1. CO2 in #60, -2.25% (100) biaxial strain, out-of-plane dimension fixed: HSE06+D3 calculated bandgap 8.38 eV
2. CsTiI3 in #194, (10-10) plane strained biaxially by +1%: MS-PBEl average DOS within approximately ±0.2 eV of the Fermi level 0.812 states/eV per atom, degree of spin polarisation around EF 100 %, largest on-site spin moment 1.558 Bohr magnetons
3. La2PtAs2 in #194: r²SCAN mean atomic volume 25.4 Å3/atom
4. Co7Sn in Fm-3m, +0.8% uniaxial strain along [110]: PBEsol+DMFT largest persistent d-electron local moment in the paramagnet 0.913 Bohr magnetons, largest instantaneous d-shell magnetic moment 1.694 Bohr magnetons, effective mass enhancement 2.122
5. Sc3Rh2Pt in #123: r²SCAN cell length a 3.228 Å, cell length c 9.757 Å, theoretical density 8.748 g/cm³, ⟨dNN⟩ 2.798 Å
6. ordered GeSe0.25Te0.75 in #8: r2SCAN-L (remark: doubtful) average electron effective mass 0.16 m_e
7. Fe7Pd in #139: PBEsol lowest zone-centre optic mode frequency (negative when imaginary) 160.2 1/cm
8. VNbO4 in I-4m2: LDA+U (remark: doubtful: it includes the strain energy of another functional's geometry) energy relative to the P-421m phase 65.68 meV per atom